Computed values

HfCrSn2 (Pmma); r²SCAN; calculated bandgap: 0.00 eV
Cu3ZnFe8O16 (P-4m2); r²SCAN+U; calculated bandgap: 0.70 eV
BaCoRuO5 (P42/mmc); r²SCAN; calculated bandgap: 0.40 eV
LiMgAl7P8 (F-43m); r²SCANh; calculated bandgap: 2.38 eV
Ba2BiCoO5 (P21); r²SCAN+U; calculated bandgap: 1.75 eV
ZnGa2SiS6 (Pna21); r²SCAN+rVV10; calculated bandgap: 3.24 eV
diboron trisulfide (B2S3) (Cc), start: HSE06; GW (G₀W₀@HSE06); calculated bandgap: 5.24 eV [experiment: B2S3 (phase not stated): band gap = 3.7 eV]
Sc6Ni12Cu6Ga14Ge (Pmm2); r²SCAN; calculated bandgap: 0.00 eV
CuGaSi2 (P3m1); r²SCAN; calculated bandgap: 0.00 eV
Cs5Bi3Br10F4 (Fm-3m); HSEsol; calculated bandgap: 2.16 eV
Li22Mg5Mn4N18 (P1); r²SCANh; calculated bandgap: 0.70 eV
B1 yttrium mononitride, without spin polarization; r²SCAN; calculated bandgap: 0.58 eV [experiment: YN (Fm-3m): band gap = 1.5 eV]
Zn2WO5 (P-1); r²SCAN; calculated bandgap: 3.38 eV
Li5BiO (Pna21); r²SCAN+rVV10; calculated bandgap: 1.68 eV
bismuth orthovanadate (BiVO4) (Cmc21); G0W0 with spin-orbit coupling; calculated bandgap: 3.20 eV
K3SmSb2 (Ia-3); HSE (remark: 4f levels left out); calculated bandgap: 1.98 eV
CuMn2Cr2VS8 (Imm2); HSE; calculated bandgap: 0.00 eV
K2Ba(O2)2 (I4/mmm); GW (G₀W₀@HSE06); calculated bandgap: 2.39 eV
B-site ordered inverse spinel NFO (P4122); r²SCANh; calculated bandgap: 2.44 eV
K14(Se3)(PO4)4 (P1); HSE; calculated bandgap: 2.01 eV
MnFeGa2Rh4O12 (P-6m2); HSE; calculated bandgap: 1.18 eV
Pb2ScOsO6 (R3); HSE; calculated bandgap: 2.37 eV
Mn3Pd (P-4m2); r²SCAN; calculated bandgap: 0.00 eV
tellurium (Te) (Pm-3m); r²SCAN+rVV10; calculated bandgap: 0.00 eV [experiment: Te (helical chains): band gap = 0.33 eV]
Mg4SnB2 (C2/m); r²SCAN; calculated bandgap: 0.00 eV
Y2Co3Ru (R-3m), no spin; r²SCAN; calculated bandgap: 0.00 eV
Bi2ZrO6 (P312); G0W0 with spin-orbit coupling; calculated bandgap: 1.98 eV
BiTa2S7 (P21/m); r²SCAN+rVV10; calculated bandgap: 0.00 eV
Fe3RhSi4 (R3); r²SCAN; calculated bandgap: 0.00 eV
Sc4In2O9 (P-3c1); HSE; calculated bandgap: 5.43 eV
ZnNbF6 (Pmn21); r²SCAN; calculated bandgap: 1.40 eV
CuVO3 (R3c); r²SCAN+U; calculated bandgap: 0.97 eV